DFT results

crystal & system & functional & remark & result \\
\hline
non-crystalline In–Ga–Zn oxide with [In]:[Ga]:[Zn] = 5:1:3 & O atom (neighbours Ga at 1.86 Å (which has 4 O), Zn at 1.90 Å (4 O), Zn at 1.94 Å (4 O)), defect-free, melt-quenched sample 2, broadened by 1 eV, energy scale aligned to the experimental peak of ZnO & r2SCAN with half a core hole & such values missed their lab check; a learned potential made the glass & onset of the O K-edge absorption (where the cross-section reaches 0.25 Mb) 532.08 eV; centroid of the O K-edge absorption (over 528 to 548 eV) 538.88 eV; peak energy of the O K-edge absorption (1st of 3 peaks) 534.7 eV; peak energy of the O K-edge absorption (2nd of 3 peaks) 536.8 eV; peak energy of the O K-edge absorption (3rd of 3 peaks) 544.1 eV \\
amorphous In-Ga oxide (In:Ga = 3:1) & O atom (neighbours In at 2.12 Å (which has 5 O), In at 2.13 Å (5 O), In at 2.21 Å (5 O), In at 2.44 Å (6 O); 1.59 Å from the defect) at an O vacancy (charge +2; the missing O was bonded to 3 In; nearest metals In at 2.3 Å, In at 2.4 Å, In at 2.5 Å, In at 2.8 Å and Ga at 3.7 Å), 1 eV broadening, energy scale calibrated to ZnO's measured peak & LAK with a full core hole on r2SCAN geometries & such values missed their lab check; a learned potential made the glass & onset of the O K-edge absorption (where the cross-section reaches 0.25 Mb) 531.50 eV; centroid of the O K-edge absorption (over 528 to 548 eV) 538.32 eV; peak energy of the O K-edge absorption (1st of 5 peaks) 533.3 eV; peak energy of the O K-edge absorption (2nd of 5 peaks) 539.5 eV; peak energy of the O K-edge absorption (3rd of 5 peaks) 542.4 eV; peak energy of the O K-edge absorption (4th of 5 peaks) 544.4 eV \\
In-Ga-O in the amorphous phase (In:Ga at. ratio 1:1) & O atom (neighbours In at 2.03 Å (which has 6 O), In at 2.07 Å (6 O), In at 2.14 Å (6 O)), defect-free, melt-quenched sample 3, broadened by 1 eV, energy scale aligned to the experimental peak of ZnO & r2SCAN with half a core hole & such values missed their lab check; a learned potential made the glass & onset of the O K-edge absorption (where the cross-section reaches 0.25 Mb) 531.37 eV; centroid of the O K-edge absorption (over 528 to 548 eV) 538.23 eV; peak energy of the O K-edge absorption (1st of 2 peaks) 533.8 eV; peak energy of the O K-edge absorption (2nd of 2 peaks) 538.7 eV \\
non-crystalline In–Ga–Zn oxide with [In]:[Ga]:[Zn] = 3:1:1 & hydroxyl's O at interstitial H (charge +1) & LAK with a full core hole on r2SCAN geometries & such values missed their lab check; a learned potential made the glass; some sites include a lasting rearrangement of the glass & onset of the O K-edge absorption (where the cross-section reaches 0.25 Mb, with 1 eV broadening, calibrated to ZnO's measured peak, mean over 16 sites) 533.24 eV; onset of the O K-edge absorption (where the cross-section reaches 0.25 Mb, with 1 eV broadening, calibrated to ZnO's measured peak, lowest of 16 sites) 532.31 eV; onset of the O K-edge absorption (where the cross-section reaches 0.25 Mb, with 1 eV broadening, calibrated to ZnO's measured peak, highest of 16 sites) 534.08 eV; scatter (1σ) of the onset of the O K-edge absorption (over 16 sites) 0.41 eV; centroid of the O K-edge absorption (over 528 to 548 eV, with 1 eV broadening, calibrated to ZnO's measured peak, mean over 16 sites) 539.20 eV; centroid of the O K-edge absorption (over 528 to 548 eV, with 1 eV broadening, calibrated to ZnO's measured peak, lowest of 16 sites) 538.70 eV \\
amorphous InGaZnO4 (a-InGaZnO4) & mean spectrum of 8 random O atoms, defect-free, melt-quenched sample 8, broadened by 1 eV, energy scale aligned to the experimental peak of ZnO & r2SCAN with a full core hole & such values missed their lab check; a learned potential made the glass & onset of the O K-edge absorption (where the cross-section reaches 0.25 Mb) 532.17 eV; centroid of the O K-edge absorption (over 528 to 548 eV) 538.72 eV; peak energy of the O K-edge absorption (the only peak) 534.5 eV \\
non-crystalline In–Ga–Zn oxide with [In]:[Ga]:[Zn] = 10:1:1 & O atom (neighbours In at 2.09 Å (which has 5 O), In at 2.16 Å (6 O), In at 2.19 Å (6 O), In at 2.38 Å (5 O)), defect-free, melt-quenched sample 4, broadened by 1 eV, energy scale aligned to the experimental peak of ZnO & r2SCAN with half a core hole & such values missed their lab check; a learned potential made the glass & onset of the O K-edge absorption (where the cross-section reaches 0.25 Mb) 531.75 eV; centroid of the O K-edge absorption (over 528 to 548 eV) 538.16 eV; peak energy of the O K-edge absorption (1st of 2 peaks) 533.9 eV; peak energy of the O K-edge absorption (2nd of 2 peaks) 538.6 eV \\
In-Zn-O in the amorphous phase (In:Zn at. ratio 1:3) & O atom (neighbours Zn at 1.97 Å (which has 4 O), Zn at 1.99 Å (4 O), Zn at 2.01 Å (5 O), Zn at 2.02 Å (4 O)), defect-free, melt-quenched sample 3, broadened by 1 eV, energy scale aligned to the experimental peak of ZnO & r2SCAN with half a core hole & such values missed their lab check; a learned potential made the glass & onset of the O K-edge absorption (where the cross-section reaches 0.25 Mb) 531.32 eV; centroid of the O K-edge absorption (over 528 to 548 eV) 538.96 eV; peak energy of the O K-edge absorption (1st of 4 peaks) 533.0 eV; peak energy of the O K-edge absorption (2nd of 4 peaks) 537.5 eV; peak energy of the O K-edge absorption (3rd of 4 peaks) 542.8 eV; peak energy of the O K-edge absorption (4th of 4 peaks) 546.7 eV \\
amorphous In-Ga-Zn oxide (In:Ga:Zn = 1:3:2) & O atom (neighbours Zn at 1.96 Å (which has 4 O), Ga at 1.98 Å (6 O), In at 2.19 Å (5 O), Zn at 2.28 Å (5 O)), defect-free, quenched sample 1, 1 eV broadening, energy scale calibrated to ZnO's measured peak & LAK with a full core hole on r2SCAN geometries & such values missed their lab check; a learned potential made the glass & onset of the O K-edge absorption (where the cross-section reaches 0.25 Mb) 531.87 eV; centroid of the O K-edge absorption (over 528 to 548 eV) 538.45 eV; peak energy of the O K-edge absorption (1st of 4 peaks) 534.6 eV; peak energy of the O K-edge absorption (2nd of 4 peaks) 537.8 eV; peak energy of the O K-edge absorption (3rd of 4 peaks) 540.0 eV; peak energy of the O K-edge absorption (4th of 4 peaks) 543.7 eV \\
non-crystalline In–Ga–Zn oxide with [In]:[Ga]:[Zn] = 3:1:2 & O atom (neighbours Zn at 2.02 Å (which has 4 O), Ga at 2.10 Å (5 O), In at 2.22 Å (6 O), In at 2.24 Å (6 O)), defect-free, melt-quenched sample 2, broadened by 1 eV, energy scale aligned to the experimental peak of ZnO & LAK with a full core hole on r2SCAN geometries & such values missed their lab check; a learned potential made the glass & onset of the O K-edge absorption (where the cross-section reaches 0.25 Mb) 531.82 eV; centroid of the O K-edge absorption (over 528 to 548 eV) 538.10 eV; peak energy of the O K-edge absorption (1st of 3 peaks) 533.4 eV; peak energy of the O K-edge absorption (2nd of 3 peaks) 537.1 eV; peak energy of the O K-edge absorption (3rd of 3 peaks) 540.6 eV \\
non-crystalline In–Ga–Zn oxide with [In]:[Ga]:[Zn] = 2:1:2 & O atom (neighbours Ga at 1.80 Å (which has 4 O), Zn at 1.91 Å (4 O), Zn at 1.94 Å (4 O); 3.54 Å from the defect) at an O vacancy (charge +2; the missing O was bonded to 1 In and 3 Zn; nearest metals Zn at 1.8 Å, Zn at 2.7 Å, In at 3.1 Å, Zn at 3.5 Å and Ga at 3.6 Å), 1 eV smearing, energy calibration from the experimental ZnO peak position & r2SCAN with a full core hole & such values missed their lab check; a learned potential made the glass; includes a lasting rearrangement of the glass & onset of the O K-edge absorption (where the cross-section reaches 0.25 Mb) 532.05 eV; centroid of the O K-edge absorption (over 528 to 548 eV) 538.68 eV; peak energy of the O K-edge absorption (1st of 2 peaks) 535.9 eV; peak energy of the O K-edge absorption (2nd of 2 peaks) 542.1 eV \\
amorphous In2O3 (a-In2O3) & O atom (of a hydroxyl; neighbours In at 2.23 Å (which has 6 O), In at 2.28 Å (6 O), In at 2.29 Å (6 O); H at 0.986 Å; 0.99 Å from the defect) at interstitial H (charge +1; as a hydroxyl; nearest metals In at 2.9 Å, In at 2.9 Å, In at 2.9 Å, In at 3.1 Å and In at 3.1 Å), 1 eV smearing, energy calibration from the experimental ZnO peak position & r2SCAN with half a core hole & such values missed their lab check; a learned potential made the glass & onset of the O K-edge absorption (where the cross-section reaches 0.25 Mb) 533.55 eV; centroid of the O K-edge absorption (over 528 to 548 eV) 539.64 eV; peak energy of the O K-edge absorption (1st of 2 peaks) 535.5 eV; peak energy of the O K-edge absorption (2nd of 2 peaks) 540.9 eV \\
amorphous In-Ga-Zn oxide (In:Ga:Zn = 1:1:4) & O atom (neighbours Zn at 1.87 Å (which has 3 O), Zn at 2.02 Å (5 O), Zn at 2.06 Å (4 O), Zn at 2.14 Å (5 O)), defect-free, quenched sample 1, 1 eV broadening, energy scale calibrated to ZnO's measured peak & LAK with a full core hole on r2SCAN geometries & such values missed their lab check; a learned potential made the glass & onset of the O K-edge absorption (where the cross-section reaches 0.25 Mb) 531.53 eV; centroid of the O K-edge absorption (over 528 to 548 eV) 538.49 eV; peak energy of the O K-edge absorption (1st of 4 peaks) 533.5 eV; peak energy of the O K-edge absorption (2nd of 4 peaks) 536.2 eV; peak energy of the O K-edge absorption (3rd of 4 peaks) 538.6 eV; peak energy of the O K-edge absorption (4th of 4 peaks) 544.8 eV \\
non-crystalline In–Ga–Zn oxide with [In]:[Ga]:[Zn] = 1:3:6 & O atom (neighbours Ga at 1.79 Å (which has 4 O), Ga at 1.82 Å (4 O), Zn at 2.34 Å (5 O)), defect-free, melt-quenched sample 2, broadened by 1 eV, energy scale aligned to the experimental peak of ZnO & LAK with a full core hole on r2SCAN geometries & such values missed their lab check; a learned potential made the glass & onset of the O K-edge absorption (where the cross-section reaches 0.25 Mb) 531.89 eV; centroid of the O K-edge absorption (over 528 to 548 eV) 538.64 eV; peak energy of the O K-edge absorption (1st of 4 peaks) 533.5 eV; peak energy of the O K-edge absorption (2nd of 4 peaks) 536.6 eV; peak energy of the O K-edge absorption (3rd of 4 peaks) 540.1 eV; peak energy of the O K-edge absorption (4th of 4 peaks) 545.2 eV \\
non-crystalline In–Ga–Zn oxide with [In]:[Ga]:[Zn] = 1:1:2 & O atom (of a hydroxyl; neighbours Ga at 1.91 Å (which has 4 O), Zn at 2.00 Å (4 O); H at 0.968 Å; 0.97 Å from the defect) at interstitial H (charge +1; as a hydroxyl; nearest metals Ga at 2.4 Å, Zn at 2.5 Å, Ga at 3.2 Å, In at 3.3 Å and In at 3.6 Å), 1 eV smearing, energy calibration from the experimental ZnO peak position & r2SCAN with half a core hole & such values missed their lab check; a learned potential made the glass & onset of the O K-edge absorption (where the cross-section reaches 0.25 Mb) 534.55 eV; centroid of the O K-edge absorption (over 528 to 548 eV) 540.04 eV; peak energy of the O K-edge absorption (the only peak) 537.8 eV \\
amorphous Ga2O3 (a-Ga2O3) & O atom (of a hydroxyl; neighbours Ga at 1.88 Å (which has 4 O), Ga at 2.08 Å (5 O); H at 0.977 Å; 0.98 Å from the defect) at interstitial H (charge +1; as a hydroxyl; nearest metals Ga at 2.4 Å, Ga at 2.5 Å, Ga at 2.5 Å, Ga at 2.7 Å and Ga at 2.8 Å), 1 eV smearing, energy calibration from the experimental ZnO peak position & r2SCAN with half a core hole & such values missed their lab check; a learned potential made the glass & onset of the O K-edge absorption (where the cross-section reaches 0.25 Mb) 533.83 eV; centroid of the O K-edge absorption (over 528 to 548 eV) 540.47 eV; peak energy of the O K-edge absorption (the only peak) 540.1 eV \\
non-crystalline In–Ga–Zn oxide with [In]:[Ga]:[Zn] = 4:2:3 & O atom (neighbours Zn at 1.99 Å (which has 4 O), In at 2.20 Å (5 O), In at 2.21 Å (6 O), In at 2.28 Å (6 O)), defect-free, melt-quenched sample 4, broadened by 1 eV, energy scale aligned to the experimental peak of ZnO & LAK with a full core hole on r2SCAN geometries & such values missed their lab check; a learned potential made the glass & onset of the O K-edge absorption (where the cross-section reaches 0.25 Mb) 531.35 eV; centroid of the O K-edge absorption (over 528 to 548 eV) 538.17 eV; peak energy of the O K-edge absorption (1st of 3 peaks) 532.7 eV; peak energy of the O K-edge absorption (2nd of 3 peaks) 537.3 eV; peak energy of the O K-edge absorption (3rd of 3 peaks) 540.0 eV \\